First-principles data

barium zinc sulfide (Ba3Zn2S5) (P2_1/m) was studied in HSE06, where its theoretical E_g equals 2.89 eV.
Co6Ga2Se7S2 (P31m) was studied in r2SCAN, where its theoretical E_g equals 0.89 eV.
Within DD-r2SCANH with spin-orbit coupling, Pb2GaSbO6 (R3) is found to have a theoretical E_g of 3.00 eV.
Pb3(PF6)F5 (Amm2) was studied in r2SCAN+rVV10, where its theoretical E_g equals 5.48 eV.